Computed values

Task: estimate the PBEsol on HSE06 geometries result for a nitrogen–aluminum divacancy (Va_N–Va_Al) in wurtzite AlN (charge +1, spin 1/2, about C1 symmetry, nucleus: Al with 4 N at 1.86 to 1.89 Å, 1.86 Å from the atom with the most spin) (remark: the isotropic part lacks core polarization).
Answer: a_iso(²⁷Al) -21.5 MHz and axial hyperfine coupling constant b of ²⁷Al with A∥ = a + 2b 1.16 MHz

Task: estimate the PBEsol on HSE06 geometries result for substitutional arsenic on the aluminum site in sapphire (Al2O3) (charge +1, spin 1/2, about C3 symmetry, nucleus: Al with 6 O at 1.83 to 1.98 Å, 3.53 Å from the atom with the most spin, mean of 3 alike) (remark: this charge is never the stable one; the isotropic part lacks core polarization).
Answer: a_iso(²⁷Al) 2.19 MHz and axial hyperfine coupling constant b of ²⁷Al with A∥ = a + 2b 0.75 MHz